DFT results

According to HSE06 hybrid DFT, CuPtRhTi in Pmmm (at 3 GPa) has an atomic volume of 13.6 A^3/atom.

According to rigid-ion Morse (force field), inverse spinel TiMg2O4 in Imma (+1.5% biaxial strain in the (001) plane) has an atomic volume of 11.1 A^3/atom.

According to MACE-MPA-0 (machine-learned potential), Rh5Nb in Cmmm has an atomic volume of 14.7 A^3/atom.

At the r2SCAN meta-GGA level, Ru2Bi3ScO9 in C2/m (at 15 GPa) shows an atomic volume of 12.1 A^3/atom.